DFT results

Si at the Σ7 (321)/[-111] symmetric tilt GB in bcc Mo, substitutional at the most open Mo site, one solute per 0.93 nm²
functional: r2SCAN meta-GGA
remark: this method missed its lab check
E_seg relative to a substitutional site in bulk Mo (negative if bound): 0.04 eV

polar orthorhombic (Pca21) ZrO2 with Y on 3.12% of the cation sites and Nb on 3.12% of the cation sites, fully relaxed Zr30YNbO64 supercell, one special quasi-random structure
functional: r2SCAN+rVV10
volume per cation: 33.98 Å3
average polar distortion amplitude per anion, measured from the fluorite positions: 0.286 angstrom